Calculated properties

| compound | symmetry | case | method | remark | result |
|---|---|---|---|---|---|
| SnMoS4 | P-6m2 | +2% biaxial strain in the (0001) plane | DFT-LDA | - | energy difference ΔE with respect to the unstrained lattice 10.74 meV per atom; ⟨σ∥⟩ (tension positive) 4.608 GPa |
| FeBi | Cmcm | - | rev-vdW-DF2 | not the ground state | E_form 0.4 eV atom⁻¹ |
| Zr3TiN2 | Pm | - | GGA-PBE | - | V/N 15 A^3/atom |
| CoIn3 | P42/mnm | - | GGA-PBE | doubtful: it includes the strain energy of another functional's geometry | E_form 0.0 eV atom⁻¹ |
| AuSn3 | Fm-3m | - | GGA-PBEsol | doubtful | mean magnitude of the group velocity on the Fermi surface 9.984 10⁵ m/s |
| SrBaTi2O6 | P4/mmm | -2% equibiaxial strain in (001) | PET-OMat-S (machine-learned potential) | - | V/N 12 A^3/atom |
| TiNbAl6 | Cmmm | - | PBEsol+SOC | doubtful: it includes the strain energy of another functional's geometry | E_form -0.4 eV atom⁻¹ |
| Pt4GeSi | P-6m2 | - | MACE-MPA-0 (machine-learned potential) | - | V/N 15 A^3/atom |
| Al3As2Sb | I-4m2 | - | GGA-PBE | - | directional harmonic mean hole mass ⟨1/mh*⟩⁻¹ 0.198 m_0 |
| In4PO4Cl | C2/m | - | DFT-LDA | - | V/N 17 A^3/atom |
| Au4InBi | R3 | uniaxial [0001] strain of +3% | GGA-PBEsol | doubtful | largest In–ligand distance in the first coordination shell 3.478 Å |
| Ti4AlC2Sn | P-6m2 | +6.75% [11-20]/[0001] shear strain | GGA-PBEsol | - | density of states within about 0.2 eV of the Fermi energy 0.360 states/eV per atom; energy difference ΔE with respect to the unstrained lattice 21.85 meV per atom; shear stress τ 7.160 GPa |